{"formula": "CaCoF6", "sg": "R-3", "xc": "r²SCAN+U", "electric field gradient (EFG) V_zz at calcium nuclei [×10²¹ V/m²]": -0.21, "η_Q(Ca)": 0.00, "Ca quadrupolar coupling magnitude [MHz]": 0.205, "Ca NQR frequency ν_NQR (highest line) [MHz]": 0.044, "electric field gradient (EFG) V_zz at cobalt nuclei [×10²¹ V/m²]": 14.4, "η_Q(Co)": 0.00}